Simulation summary

With PBEsol, we obtain for BeCd$_{2}$ZnSe$_{4}$ in R3m, rhombohedral (remark: doubtful) a mean electronic relative permittivity of 7.405 and a long-wavelength refractive index (mean over directions) of 2.721.